First-principles data

PBEsol gives OSeTi2 (No. 189) (remark: doubtful: the cell and its end members may not have kept one structure) a ΔE_mix vs. P-6m2 TiO and P-6m2 TiSe of 466.5 meV/atom.

vdW-DF-cx gives Ti6SeO5 (P-62m) (remark: doubtful: it includes the strain energy of another functional's geometry) a ΔE_mix vs. P-6m2 TiO and P-6m2 TiSe of 235.1 meV/atom.